## Ti2TaMoAl12 [P4/mmm]
PET-OMat-S (machine-learned potential) results
volume per atom: 15.6 Å³/atom

## TaNbIr2 [P4/mmm], -1.6% biaxial strain in the (001) plane
DFT-r2SCAN results
volume per atom: 15.6 Å³/atom